According to vdW-DF2, CsCl-type iron monosilicide has an average volume per atom of 11.1 Å^3/atom.